crystal	case	theory	remark	result
Al₃O₃N (amorphous)	one Ne atom, at one cell's bottleneck, in a ring of 5 Al, 1 N and 4 O atoms, centred 1.8 Å from the nearest atom of the undisturbed glass, closest contact Ne to O 2.22 Å	rev-vdW-DF2 on r²SCAN+rVV10 geometries	not checked against measurements; a learned potential made the glass; bonds of the glass change	E_TS − E_gas for permeation (TS: highest point of the easiest path through the glass, gas: free-gas reference state) 2.28 eV; energy barrier for diffusion along the easiest path through the glass (highest point minus lowest-energy site) 1.29 eV
[Mo(C₂O₄)(OH)₂(H₂O)₂] in water	octahedral, triplet, ligand bound by 2 carboxyl O; ligand, in any protonation state: oxalate	B3LYP-D4/C-PCM with 12 explicit outer waters	-	avg. d(Mo–O_carboxyl) 2.090 Å; d_avg(Mo–OH) 1.919 Å; mean molybdenum–oxygen distance for inner-sphere water ligands 2.141 Å; number of H-bonds donated to outer-shell waters 4; number of hydrogen bonds donated to the solute by outer-shell water molecules 5